(CH₃)₂NNH₂* → CH₃N(CH₂)NH₂* + H* on Ru(0001) by r²SCAN+rVV10//rev-vdW-DF2 (remark: not checked against measurements) → reaction energy with each species adsorbed separately -0.57 eV